Task: estimate the DFT (PBEsol) result for a neutral Fe-on-Co antisite (site 1 of 3) in Fe13Co3 in P4/mmm (32-atom cell, Co-rich).
Answer: energy of formation 0.14 eV

Task: estimate the hybrid DFT (HSE06) result for the neutral Pd_Bi defect in BiAg2Pd5 in C2/m, #12 (relative to the pure elements, supercell of 32 atoms) (remark: doubtful: it includes the strain energy of another functional's geometry).
Answer: energy of formation 1.56 eV

Task: estimate the PET-OMAD-S (machine-learned potential) result for a neutral Ga-on-B antisite in LaRu2Ga2B in P4/mmm (24-atom cell, from the pure elements).
Answer: energy of formation 1.46 eV

Q: What does hybrid DFT (HSE06) give for the neutral Pb_Li defect in beta-PbLi in Pm-3m, #221 (in the lead-rich limit, using a cell of 32 atoms) (remark: doubtful: it includes the strain energy of another functional's geometry)?
A: The energy of formation is 0.63 eV.

Q: What does MACE-MPA-0 (machine-learned potential) give for a neutral Ti vacancy in TiW2Mo4Al in R-3m (32-atom cell, from the pure elements)?
A: The energy of formation is 3.71 eV.

Task: estimate the r²SCAN+SOC result for the neutral N_i defect in CsTe2O6 in Fd-3m, #227 (relative to the pure elements, supercell of 36 atoms).
Answer: energy of formation 2.90 eV

Task: estimate the DFT (r2SCAN) result for the neutral V_Al defect in AlMn3B4 in Pmmm, #47 (relative to the pure elements, supercell of 32 atoms) (remark: doubtful: the cell may not be fully relaxed).
Answer: energy of formation 2.45 eV

Q: What does DFT (PBEsol) give for the neutral Se_Pb defect in Pb2MgS2Se in P-3m1, #164 (relative to the pure elements, supercell of 24 atoms)?
A: The energy of formation is 2.15 eV.

Task: estimate the DFT (PBEsol) result for the neutral V_Co defect in CuCoMgO4 in Imma, #74 (relative to the pure elements, supercell of 28 atoms) (remark: doubtful).
Answer: energy of formation 5.48 eV

Task: estimate the r²SCAN+rVV10 result for the neutral V_Br defect in MoOBr4 in I4, #79 (relative to the pure elements, supercell of 30 atoms).
Answer: energy of formation 1.35 eV

Q: What does DFT (PBEsol) give for the neutral W_Nb defect in MoW4Nb2Ta in Pmmm, #47 (relative to the pure elements, supercell of 32 atoms)?
A: The energy of formation is 0.01 eV.

Task: estimate the r²SCAN+D4 result for the neutral V_B defect in MgBa2B2S6 in C2/m, #12 (relative to the pure elements, supercell of 33 atoms).
Answer: energy of formation 3.51 eV

Q: What does DFT (PBEsol) give for the neutral V_Pt defect (next to 6 Ir and 6 Pt) in Pt5Ir4 in I4/mmm, #139 (in the iridium-rich limit, using a cell of 27 atoms)?
A: The energy of formation is 1.27 eV.

Q: What does DFT (r2SCAN) give for the neutral V_Au defect (site 5 of 5) in Al3Au7La2 in P2/m, #10 (relative to the pure elements, supercell of 24 atoms)?
A: The energy of formation is 1.07 eV.

Q: What does r²SCAN+rVV10 give for the neutral W_Mo defect in ordered W0.5Mo0.5Se2 in R3m, #160 (relative to the pure elements, supercell of 24 atoms)?
A: The energy of formation is 0.41 eV.

Q: What does optB88-vdW give for the neutral Hf_Te defect (site 3 of 3) in HfSeTe in Cm, #8 (relative to the pure elements, supercell of 27 atoms) (remark: doubtful: it includes the strain energy of another functional's geometry)?
A: The energy of formation is 3.74 eV.

Q: What does DFT (PBEsol) give for a neutral Ru vacancy in MgNbRuIr in F-43m (32-atom cell, from the pure elements)?
A: The energy of formation is 1.71 eV.

Task: estimate the WC result for a neutral Sb-on-Lu antisite in Ba2LuSbO6 in Fm-3m (40-atom cell, from the pure elements).
Answer: energy of formation 7.10 eV

Task: estimate the PET-OMAD-S (machine-learned potential) result for the neutral Al_Pd defect in AlZnCuPd in P4mm, #99 (relative to the pure elements, supercell of 32 atoms).
Answer: energy of formation 1.40 eV

Task: estimate the DFT (PBEsol) result for a neutral Sn-on-Ga antisite (next to 2 Ga and 1 Sn) in Ba2Ga3Sn in Pmm2 (24-atom cell, from the pure elements).
Answer: energy of formation -0.17 eV

Q: What does DFT (r2SCAN) give for the neutral As_Cu defect in Cu2UAs2 in P-3m1, #164 (relative to the pure elements, supercell of 30 atoms) (remark: doubtful: it includes the strain energy of another functional's geometry)?
A: The energy of formation is 2.23 eV.

Task: estimate the PET-MAD-S 1.6 (machine-learned potential) result for a neutral B vacancy in CaPt2B2C in I4/mmm (30-atom cell, from the pure elements).
Answer: energy of formation 3.26 eV

Q: What does rev-vdW-DF2 give for the neutral V_Hf defect in ordered Hf0.5Zr0.5Ni2 in F-43m, #216 (relative to the pure elements, supercell of 24 atoms) (remark: doubtful: it includes the strain energy of another functional's geometry)?
A: The energy of formation is 0.75 eV.

Task: estimate the DFT (PBEsol) result for the neutral Sn_i defect in Sn2In2CuAgS8 in Imm2, #44 (relative to the pure elements, supercell of 28 atoms).
Answer: energy of formation 0.72 eV

Q: What does MACE-MPA-0 (machine-learned potential) give for the neutral V_Mg defect (8-fold site) in CuAuRh2Mg4 in R-3m, #166 (relative to the pure elements, supercell of 32 atoms)?
A: The energy of formation is 2.26 eV.

Task: estimate the rVV10 result for the neutral Br_Pu defect in PuBr3 in Cmcm, #63 (in the bromine-rich limit, using a cell of 24 atoms).
Answer: energy of formation -1.00 eV

Q: What does hybrid DFT (HSE06) give for the neutral V_Ni defect in Ni2Pt3Fe7 in P2/m, #10 (relative to the pure elements, supercell of 24 atoms) (remark: doubtful: it includes the strain energy of another functional's geometry)?
A: The energy of formation is 1.56 eV.

Task: estimate the TM result for the neutral V_C defect (next to 2 Ta and 4 Ti) in Ta3Ti5C4 in R3m, #160 (relative to the pure elements, supercell of 24 atoms) (remark: doubtful: it includes the strain energy of another functional's geometry).
Answer: energy of formation 2.82 eV

Q: What does hybrid DFT (HSE06) give for the neutral V_Nb defect (site 2 of 5) in AlNb14Ti in P4/mmm, #123 (relative to the pure elements, supercell of 32 atoms) (remark: doubtful: it includes the strain energy of another functional's geometry)?
A: The energy of formation is 1.95 eV.

Task: estimate the r²SCAN+rVV10 result for the neutral Si_Mn defect in Mn2LaBSi2 in P4/mmm, #123 (relative to the pure elements, supercell of 24 atoms).
Answer: energy of formation 2.11 eV

Task: estimate the DFT (r2SCAN) result for a neutral O vacancy (site 3 of 4) in CdZn3O4 in P21 (32-atom cell, from the pure elements).
Answer: energy of formation 2.99 eV

Task: estimate the DFT (r2SCAN) result for the neutral Se_Ga defect (next to 1 Ga and 3 Se) in ordered GaSe0.5S0.5 in R3m, #160 (relative to the pure elements, supercell of 28 atoms) (remark: doubtful: it includes the strain energy of another functional's geometry).
Answer: energy of formation 3.33 eV